First-principles data

1. H6 N2 Ni1 O6 V2 (space group Pnma): HSE06 magnitude of the largest Ni magnetic moment within atomic spheres 1.71 μB
2. Ba1 F6 Mo1 (space group P-1): HSE06 magnitude of the largest Mo magnetic moment within atomic spheres 1.09 μB